First-principles data

compound  symmetry  case  method  result
Ca2Ni3Si5  Ibam  (101) surface, no spin  r2SCAN  surface energy 1.26 J/m²
Ta$_{3}$TiB$_{8}$  P6/mmm, No. 191  -  r2SCAN  formation energy -0.80 eV per atom
BiNiHf  F$\bar{4}$3m, No. 216  -  r2SCAN  density 12.35 g/cm³; energy above competing phases 158 meV/atom; cohesive energy 4.67 eV/atom; states at Fermi level 0.56 per eV per atom
NbMn2  P63/mmc  -  r2SCAN+DMFT at 600 K with a fixed double counting  daylight transmittance of a metal's 10 nm film by DMFT 12 %; paramagnet's gap in DMFT's optics 0.0 eV; weight of the conductivity under 0.5 eV by DMFT, as a share of the bands' 93 %; absorption coefficient at 5000 nm by DMFT 30.3 per μm; reflectance at 5000 nm by DMFT 85 %; solar absorptance of a flat surface by DMFT 33.2 %
SbTe$_{2}$  P$\bar{3}$m1, No. 164  -  r2SCAN  spin polarisation of the current, negative for the minority spin 0.00 %; lowest plasma frequency of any direction 7.08 eV; highest plasma frequency of any direction 8.31 eV; resistivity times mean free path 9.9 10⁻¹⁶ Ω m²; resistivity times mean free path, along the best axis 8.5 10⁻¹⁶ Ω m²; resistivity times mean free path, along the worst axis 10.8 10⁻¹⁶ Ω m²
TiNiF$_{6}$  R$\bar{3}$, No. 148  -  r2SCAN  largest atomic moment 1.73 μB; magnetisation 0.00 T; lead of parallel spins over the best other order -4 meV per magnetic atom
Sc$_{2}$SBr$_{2}$  R$\bar{3}$m, No. 166  (0001) facet  r2SCAN+rVV10  surface energy 0.13 J/m²
Sc$_{2}$Ge$_{3}$  Immm, No. 71  -  r2SCAN  formation energy -0.66 eV per atom